DFT results

Task: estimate the r2SCAN + T-matrix and Boltzmann transport result for a Fe_i center in C in Fd-3m, no. 227 (1E20 defects/cc, defect charge -2, free-carrier scattering off) (remark: this method missed its lab check on dopants that give free carriers).
Answer: decrease in the lattice contribution to the thermal conductivity at 300 K 82 % and additional thermal resistivity at 300 K 2.0 m K/kW

Task: estimate the optB88-vdW//rev-vdW-DF2 result for the reaction cyclo[C(CH2CH3)(SiI)CHCHCHCH]* → cyclo[C(CH2CH3)(Si)CHCHCHCH]* + I* on Si-terminated NiSi2(111) (remark: the same calculation in rev-vdW-DF2 missed its lab check).
Answer: E_TS − E_IS, with the adsorbed reactant as initial state 0.15 eV

Q: What does r²SCAN give for InGaZnO4 (R3m) with Zr on 25% of the Ga sites (3.1×10²¹ cm⁻³) (crystal with Ga and Zn in separate layers, periodic array of neutral dopants, at the undoped r2SCAN lattice, no spin-orbit coupling) (remark: the same calculation in HSE06 missed its lab check; the Fermi level is uncertain)?
A: The Fermi level relative to the valence band maximum is 3.851 eV and the blue shift of the absorption edge is 2.107 eV.

Task: estimate the rev-vdW-DF2 result for an adlayer of acac on Si-terminated PtSi(011) (axes b < a < c) (1.58 nm² cell, acac: acetylacetonate).
Answer: surface work function at 3.8 adsorbates/nm² 4.67 eV, q_Bader per adsorbate (average, 3.8 nm⁻²) -0.91 e, surface work function at 4.4 adsorbates/nm² 4.50 eV and q_Bader per adsorbate (average, 4.4 nm⁻²) -0.85 e

Q: What does HSE06-D3(BJ)//r2SCAN+rVV10 give for the reaction O-Hf(OMe)3* + H2O → O-Hf(OH)(OMe)2* + MeOH (co-reactant's ligand exchange; following O-H* + Hf(OMe)4 → O-Hf(OMe)3* + MeOH; the grafted Hf is bonded to two O of the surface) on hydroxylated (-111) surface of monoclinic HfO2, bearing 2.3 terminal and 2.3 bridging OH groups per square nanometre (slab model with a 1.31 nm² lateral cell) (remark: r2SCAN+rVV10 missed its lab check on barriers; the barrier may be largely the molecule's release from another site)?
A: The activation energy with respect to the adsorbed reactant is 1.10 eV, the apparent barrier referenced to separated reactants is -0.15 eV, the reverse barrier from the adsorbed products is 0.31 eV and the overall energy barrier including desorption (largest rise from any state to a later one) is 1.39 eV.

Task: estimate the ωB97M-V//ωB97X-D3(BJ) result for the gas-phase addition MoO2(acac)2 + HCl → MoO(acac)2(OH)Cl (acac: acetylacetonate) (remark: not checked against measurements; part of the path wasn't followed, so the barrier may be higher).
Answer: enthalpy of activation at 298 K (singlet pathway, from separated reactants) 70.3 kJ mol⁻¹

Q: What does LC-ωPBE-D3(BJ)/SMD//B3LYP-D4 with no outer waters give for the aqueous conversion of [TeO2(OH)4]²⁻ (octahedral, singlet) to [TeO3(OH)2]²⁻ (trigonal bipyramidal, singlet) (atom balance closed with H2O(liq)) (remark: not checked against measurements)?
A: The Gibbs energy change under standard-state conditions at 25 °C is 3.4 kJ mol⁻¹.

Task: estimate the r2SCAN ΔSCF result for an In atom (with a share of the trapped electrons; neighbours O at 2.12, 2.15 and 2.19 Å; nearest metal Zn at 2.63 Å; 3.6 Å from the defect) at interstitial H (charge -1; as a hydroxyl; nearest metals Ga at 2.2 Å, Zn at 2.4 Å, Ga at 2.4 Å, In at 2.9 Å and Ga at 3.0 Å) in InGaZnO4 (amorphous) (remark: not checked against measurements; a learned potential made the glass; metals trap two of the electrons, and in HSE06 such forms are almost never as stable as charge +1; includes a lasting rearrangement of the glass; without the cell's charged background, about 0.2 eV higher per unit of positive charge).
Answer: indium 3d core-level binding energy minus its mean value in the film without defects -0.42 eV

Task: estimate the r2SCAN on r2SCAN+rVV10 geometries result for a free-standing (011) film of 8 cation layers cut from polar orthorhombic (Pca21) Hf0.5Zr0.5O2 (polar axis c, Hf and Zr in alternate planes, with 1 × (F⁻ added on the positive face and H⁺ added on the negative face) per 37 Å² cell) (remark: not checked against measurements; rough, as the bare film leaves this phase).
Answer: HF adsorption energy per pair of charges placed on the faces, relative to the clean slab (negative if exothermic) -1.667 eV

Q: What does ωB97M-V/SMD//B3LYP-D4 give for the aqueous cleavage of the Si-Si bond of Si(BH3⁻)(SiH3)(OH)-SiH3 (a cluster model of silicon with boron) by OH⁻ (microsolvated by 3 extra waters, 1 mol/L etchant, associative route) (remark: this method missed its lab check; continuum solvation is poor at so high a charge)?
A: The gas-phase electronic contribution to ΔG‡ at 25 °C is 196.5 kJ mol⁻¹, the continuum solvation term of the activation Gibbs energy ΔG‡ at 25 °C is -195.0 kJ mol⁻¹, the ΔZPE‡ at 25 °C is 13.6 kJ mol⁻¹, the thermal enthalpy contribution to the Gibbs free energy of activation at 25 °C is -3.7 kJ mol⁻¹ and the ΔG‡ − ΔH‡ at 25 °C (entropic term, −TΔS‡) is 62.2 kJ mol⁻¹.

Task: estimate the transition-state theory on r2SCAN+rVV10 result for the reaction O-H* + Ru(EtCp)2 → O-Ru(EtCp)* + EtCpH (Ru(EtCp)2 = bis(ethylcyclopentadienyl)ruthenium) at a full inhibitor layer of acetylacetone (enol) (bound by Hacac + OH* → C5H7O2* + H2O; 3.1 per nm²), less one molecule per cell, on OH-terminated amorphous Ta2O5 (4.7 OH nm⁻²) (in-plane cell area 1.27 nm², pressure of the gas 10 Pa) (remark: not checked against measurements; a lower path may exist; one patch of a glass that a learned potential made; the slab has a lower form; with estimated vibrations).
Answer: log10 of the site-normalised net rate (s⁻¹) at 150 °C, parallel reactions not considered -18.1, log10 of the site-normalised net rate (s⁻¹) at 250 °C, parallel reactions not considered -15.1 and log10 of the site-normalised net rate (s⁻¹) at 350 °C, parallel reactions not considered -13.0

Q: What does optB88-vdW//rev-vdW-DF2 give for the surface reaction between Al(CH3)3* and MoOCl3* giving Al(CH3)3Cl* and MoOCl2* on molybdenum (110) (remark: this method puts whole depositions too far uphill; a pose with a barely broken bond is lower)?
A: The ΔE_r (each adsorbed species calculated separately) is 0.64 eV.

Q: What does HSE06 on r2SCAN geometries give for an O atom (bonded to 2 Ga and 1 Zn at 1.84 to 1.97 Å) in amorphous multicomponent oxide with In, Ga and Zn cations in a mole ratio of 2:1:1 (quenched structure 1, no defects) (remark: such values missed their lab check; a learned potential made the glass)?
A: The NQCC C_Q for ¹⁷O is 3.97 MHz.

Task: estimate the HSE06-D3//r2SCAN+rVV10 result for MeOH adsorbed on bare Si(100), with buckled dimers (p(2×2)) (molecular adsorption, coverage 0.85 nm⁻²) (remark: the same calculation in r2SCAN+rVV10 missed its lab check).
Answer: adsorption energy E_ads (negative = exothermic) -1.16 eV

Task: estimate the PBEsol result for oxygen-deficient Er-doped rutile TiO2 (2 Ti-site Er and 1 O vacancy in 12 f.u.) (most stable configuration found, fully relaxed, Pm symmetry, ideal rutile axes, a ≤ b) (remark: not checked against measurements; the rutile cell can't hold a distortion that may lower it; functionals disagree on whether it's polar; the cell is polar, so this may be a frozen ferroelectric's response; its symmetry isn't settled; undoped rutile TiO2 comes out much too soft; includes local shifts around the defects).
Answer: P_ion (formal charges) 8.8 μC/cm2

Q: What does ωB97M-V/C-PCM//B3LYP-D4 give for rupture of the Zr–O linkage of Zr(OH)3-OZr(OH)3 (a molecular model of ZrO2) in water on attack by HO2⁻ (whose O–O linkage stays intact) (3 additional explicit water molecules, 1 M etchant, pathway in which the metal first binds the incoming group) (remark: this method missed its lab check; the change with temperature is unreliable; the metal has fewer neighbors than in many solids, so may react far more easily than its film; the metal may hold too few waters; ωB97M-V's barriers on metals are below measured ones; forms with a further bridge, which can be much lower, were left out)?
A: The decadic logarithm of the Eyring–Polanyi rate per bond in s⁻¹ at 80 °C with etchant at 1 mol dm⁻³ is 3.6.